First-principles data

With r2SCAN, we obtain for Zr5CoPt2 (Pbam) a states at the Fermi level of 0.85 per eV per atom.
With r2SCAN, we obtain for SSe2Y3 (Immm, orthorhombic) a states at the Fermi level of 0.45 per eV per atom.
Calculations on the cobalt copper silicide Co2CuSi2 (P4/mbm, tetragonal) with r2SCAN yield a states at the Fermi level of 0.24 per eV per atom.
With r2SCAN, we obtain for La2CrPdAs2O2 (P-4m2) a states at the Fermi level of 0.38 per eV per atom.
With r2SCAN, we obtain for the titanium phosphide Ti3P (P42/n, tetragonal) a states at the Fermi level of 0.61 per eV per atom.
Calculations on ScHfGa6 (P4/mmm) with r2SCAN yield a states at the Fermi level of 0.27 per eV per atom.
Calculations on Sc2ZrPd3 intermetallic (P4/mmm, tetragonal) with r2SCAN yield a states at the Fermi level of 0.68 per eV per atom.
With r2SCAN, we obtain for Hf3Mo2Ag (P4/mmm) a states at the Fermi level of 0.82 per eV per atom.
With r2SCAN, we obtain for the nickel silver antimonide Ni12AgSb3 (P4/mmm, tetragonal) a states at the Fermi level of 0.49 per eV per atom.
With r2SCAN, we obtain for the silver indium fluoride Ag3InF7 (Cm, monoclinic) a states at the Fermi level of 0.21 per eV per atom.
Calculations on MgNiRuSn intermetallic (F-43m, cubic) with r2SCAN yield a states at the Fermi level of 0.47 per eV per atom.
Calculations on ScZr5N6 (C2/m) with r2SCAN yield a states at the Fermi level of 0.28 per eV per atom.
With r2SCAN, we obtain for the chromium boride CrB4 (Immm, orthorhombic) a states at the Fermi level of 0.086 per eV per atom.
With r2SCAN, we obtain for WNi2Cu (P4/mmm) a states at the Fermi level of 0.52 per eV per atom.
With r2SCAN, we obtain for the calcium tantalum molybdenum nitride Ca3Ta3MoN8 (R-3m, rhombohedral) a states at the Fermi level of 0.24 per eV per atom.
Calculations on Ti4FePt5 intermetallic (P4/mmm, tetragonal) with r2SCAN yield a states at the Fermi level of 0.82 per eV per atom.
Calculations on the barium bismuth oxide BaBiO3 (C2/m, monoclinic) with r2SCAN yield a states at the Fermi level of 0.14 per eV per atom.
With r2SCAN, we obtain for the zirconium ruthenium antimonide Zr5RuSb3 (P63/mcm, hexagonal) a states at the Fermi level of 0.94 per eV per atom.
With r2SCAN, we obtain for Ti3VMo4 intermetallic (Immm, orthorhombic) a states at the Fermi level of 1.16 per eV per atom.
Calculations on ScFeRh2 intermetallic (Fm-3m, cubic) with r2SCAN yield a states at the Fermi level of 0.45 per eV per atom.
With r2SCAN, we obtain for MgTa4Ru5 (P4/mmm) a states at the Fermi level of 0.60 per eV per atom.
With r2SCAN, we obtain for the tantalum iridium nitride Ta4Ir2N (Fd-3m, cubic) a states at the Fermi level of 0.83 per eV per atom.
Calculations on the uranium tantalum niobium carbide U3Ta2NbC6 (C2/m, monoclinic) with r2SCAN yield a states at the Fermi level of 0.70 per eV per atom.
With r2SCAN, we obtain for Sc2Rh5Te (Pbam) a states at the Fermi level of 0.46 per eV per atom.
With r2SCAN, we obtain for the yttrium tantalum nitride Y3Ta2N6 (I4/mmm, tetragonal) a states at the Fermi level of 0.11 per eV per atom.
Calculations on PdZnIn intermetallic (I4/mmm, tetragonal) with r2SCAN yield a states at the Fermi level of 0.34 per eV per atom.
Calculations on MgZr4InN2 (P-6m2) with r2SCAN yield a states at the Fermi level of 0.52 per eV per atom.
Calculations on the titanium niobium selenide Ti2NbSe4 (C2/m, monoclinic) with r2SCAN yield a states at the Fermi level of 0.38 per eV per atom.
Calculations on IrPt5 intermetallic (Cmmm, orthorhombic) with r2SCAN yield a states at the Fermi level of 1.62 per eV per atom.
Calculations on LaAuSn (P63mc) with r2SCAN yield a states at the Fermi level of 0.11 per eV per atom.
With r2SCAN, we obtain for the calcium scandium rhodium arsenide Ca2ScRh7As3 (I-4m2, tetragonal) a states at the Fermi level of 0.73 per eV per atom.
Calculations on B2 HgNd with r2SCAN yield a states at the Fermi level of 1.10 per eV per atom.